First-principles data

Within r²SCAN+rVV10, BaTb2Te4 (Pnma) is found to have an incompressibility of 44 GPa.